First-principles data

At the r²SCAN+rVV10 level, Al₄SnSb₂Te (I4̄2m) shows a density of 4.19 g/cm³, an energy above competing phases of 42 meV/atom and a cohesive energy of 3.50 eV/atom.

According to r2SCAN meta-GGA, ScRuB₄ (Cmmm) has a shear modulus of 185 GPa and a Young's modulus of 443 GPa.

According to r2SCAN meta-GGA, Mg2CdO3 (P-3m1) has a lattice thermal conductivity in its best direction at 300 K by the Boltzmann equation in r2SCAN of 11.63 W/(m K).

According to r2SCAN meta-GGA, Zr₂NbC (C2/m) has a bulk modulus of 138 GPa.

According to r2SCAN meta-GGA, NaHg₁₂ (Im3̄) has a magnetic moment of 0.0 μB per atom.

At the r2SCAN meta-GGA level, Rh₂Cu (P3̄m1) shows a formation energy of 0.0 eV per atom.

At the r²SCAN, from the Fermi surface level, CaSc₃AsSe₃ (Pm3̄m) shows a mean plasma frequency of 4.17 eV.

At the r2SCAN meta-GGA level, sodalite-type Mg₄P₆N₁₂S shows a bulk modulus of 153 GPa.